{"formula": "ZnAlPS(11-20)", "sg": "R3m, #160", "case": "9.6 Å thick", "xc": "HISS", "calculated band gap [eV]": 2.87}
{"formula": "Ti2NiAs(100)", "sg": "P2_1/m, #11", "case": "9.3 Å thick", "xc": "HSE06 hybrid DFT", "calculated band gap [eV]": 0.00}
{"formula": "KCd2Zn2As3", "sg": "R-3m", "xc": "HSE06 hybrid DFT", "calculated band gap [eV]": 0.51}
{"formula": "Co4Cu(100)", "sg": "I4/m, #87", "case": "8.2 Å thick", "xc": "HSE06 hybrid DFT", "calculated band gap [eV]": 0.00}
{"formula": "ScNiC2", "case": "slab cut parallel to the (100) plane, thickness ≈ 8 Å", "xc": "HSE06 hybrid DFT", "calculated band gap [eV]": 0.00}
{"formula": "MgHgTe2", "sg": "Pmn2_1, #31", "xc": "WC", "calculated band gap [eV]": 0.86}
{"formula": "NpP (neptunium monophosphide)", "sg": "Pm-3m, #221", "xc": "r2SCAN meta-GGA", "calculated band gap [eV]": 0.00}
{"formula": "Ag2TeI6", "sg": "R-3, #148", "xc": "r²SCAN+rVV10", "calculated band gap [eV]": 1.51}
{"formula": "Ti2RhC(11-20)", "sg": "R-3m, #166", "case": "7.4 Å thick", "xc": "HSE06 hybrid DFT", "calculated band gap [eV]": 0.00}
{"formula": "Cu8Se(100)", "sg": "I4/mmm, #139", "case": "7.8 Å thick", "xc": "HSE06 hybrid DFT", "calculated band gap [eV]": 0.00}
{"formula": "CsScS2(11-20)", "sg": "P6_3/mmc, #194", "case": "7.7 Å thick", "xc": "HISS", "calculated band gap [eV]": 3.69}
{"formula": "2H-barium nickelate(11-20)", "sg": "P6_3/mmc, #194", "case": "8.4 Å thick", "xc": "HSE06 hybrid DFT", "calculated band gap [eV]": 2.77}
{"formula": "HfTiS4", "sg": "C2/m", "case": "sheet, 2 layers", "xc": "HISS", "calculated band gap [eV]": 1.60}
{"formula": "W2SnS5Te", "sg": "Cm, #8", "xc": "vdW-DF-C09", "calculated band gap [eV]": 0.26}
{"formula": "Y2IrSi", "sg": "Amm2", "case": "(010) surface, 6.2 Å film", "xc": "HSE06 hybrid DFT", "calculated band gap [eV]": 0.00}
{"formula": "Ni2Al5", "case": "slab cut parallel to the (001) plane, thickness ≈ 10 Å, Ti substituted for the outermost Al", "xc": "DFT (PBEsol)", "calculated band gap [eV]": 0.00}
{"formula": "BaFe2H6(10-11)", "sg": "P6/mmm, #191", "case": "9.2 Å thick", "xc": "HSE06 hybrid DFT", "calculated band gap [eV]": 0.00}
{"formula": "Ta2AuAl(110)", "sg": "P4/mmm, #123", "case": "6.0 Å thick", "xc": "HSE06 hybrid DFT", "calculated band gap [eV]": 0.00}
{"formula": "In3GaSb4", "sg": "Fmm2", "xc": "DFT (PBEsol)", "calculated band gap [eV]": 0.00}
{"formula": "Sn2Ge2TeSe3", "sg": "Cm, #8", "xc": "SG4", "calculated band gap [eV]": 0.24}
{"formula": "RaTe (radium telluride)", "sg": "Fm-3m, #225", "xc": "HSE06 hybrid DFT", "calculated band gap [eV]": 2.57}
{"formula": "TaCo4Ga3(100)", "sg": "I4/mmm, #139", "case": "6.1 Å thick", "xc": "HISS", "calculated band gap [eV]": 0.00}
{"formula": "ScAl2Si2", "sg": "P-3m1, #164", "xc": "HSE06 hybrid DFT", "calculated band gap [eV]": 0.00}
{"formula": "Al2Te2Se", "sg": "I4_1md, #109", "xc": "HSE06 hybrid DFT", "calculated band gap [eV]": 2.40}